Simulation summary

r2SCAN meta-GGA run on NiGa₅ in I4/mcm finished: elastic shear modulus = 52.6 GPa, Young's modulus E = 132 GPa, Poisson ratio = 0.26, ρ = 7.15 g cm⁻³, bulk modulus = 89.4 GPa, universal elastic anisotropy (A_U) = 0.18
r2SCAN meta-GGA run on RhZn13 in C2/m finished: elastic shear modulus = 45.7 GPa, Young's modulus E = 120 GPa, Poisson ratio = 0.31, ρ = 7.93 g cm⁻³, bulk modulus = 105 GPa, universal elastic anisotropy (A_U) = 0.55
r2SCAN meta-GGA run on RbMgBO3 in P213 finished: elastic shear modulus = 27.3 GPa, Young's modulus E = 71.5 GPa, Poisson ratio = 0.31, ρ = 3.36 g cm⁻³, bulk modulus = 61.9 GPa, universal elastic anisotropy (A_U) = 0.10
r2SCAN meta-GGA run on La₂Rh₂Cd in P4/mbm finished: elastic shear modulus = 20.8 GPa, Young's modulus E = 57.4 GPa, Poisson ratio = 0.38, ρ = 8.49 g cm⁻³, bulk modulus = 80.2 GPa, universal elastic anisotropy (A_U) = 0.27
r2SCAN meta-GGA run on CaAu₂P₄ in Fddd finished: elastic shear modulus = 14.5 GPa, Young's modulus E = 39.9 GPa, Poisson ratio = 0.38, ρ = 6.13 g cm⁻³, bulk modulus = 50.1 GPa, universal elastic anisotropy (A_U) = 4.2
r2SCAN meta-GGA run on Fe3GaB in C2/m finished: elastic shear modulus = 78.2 GPa, Young's modulus E = 202 GPa, Poisson ratio = 0.29, ρ = 7.47 g cm⁻³, bulk modulus = 163 GPa, universal elastic anisotropy (A_U) = 0.50
r2SCAN meta-GGA run on LaMgIr₂Ge₂ in P3̄m1 finished: elastic shear modulus = 22.3 GPa, Young's modulus E = 63.0 GPa, Poisson ratio = 0.42, ρ = 10.1 g cm⁻³, bulk modulus = 120 GPa, universal elastic anisotropy (A_U) = 15
r2SCAN meta-GGA run on Er₂RhSi₃ in P6₃/mmc finished: elastic shear modulus = 78.9 GPa, Young's modulus E = 194 GPa, Poisson ratio = 0.23, ρ = 7.82 g cm⁻³, bulk modulus = 111 GPa, universal elastic anisotropy (A_U) = 0.32